the reaction MoH2Cp2(g) + 2 SiHCl3(g) + 3 H2(g) → MoSi2(s) + CpH(g) + 3/2 C2H4(g) + C2H2(g) + 6 HCl(g)
functional: optB88-vdW//rev-vdW-DF2
remark: this method missed its lab check, putting depositions too far uphill
ΔE_rxn (electronic): 5.71 eV
Gibbs free energy of reaction at 200 °C and 1 bar partial pressure of each gas: 3.08 eV
Gibbs free energy of reaction at 300 °C and 1 bar partial pressure of each gas: 2.51 eV
Gibbs free energy of reaction at 400 °C and 1 bar partial pressure of each gas: 1.95 eV

the reaction Ni(tmeda)Cl2(g) + chd(g) → Ni(s) + tmeda(g) + C6H6(g) + 2 HCl(g), chd: 1,3-cyclohexadiene, tmeda: tetramethylethylenediamine
functional: RPBE//rev-vdW-DF2
remark: this method missed its lab check, putting depositions too far uphill
ΔE_rxn (electronic): 0.06 eV
Gibbs free energy of reaction at 200 °C and 1 bar partial pressure of each gas: -1.67 eV
Gibbs free energy of reaction at 300 °C and 1 bar partial pressure of each gas: -1.97 eV
Gibbs free energy of reaction at 400 °C and 1 bar partial pressure of each gas: -2.27 eV